Computed values

GaAs, Ca replacing Ga, net charge -1 e by HSE06 (remark: from a small supercell, whose images affect the defect strongly) => distance from Ca to As (the 4 nearest As) 2.72 Å, stretching force constant between Ca and As (the 4 nearest As) 6.2 eV/Å²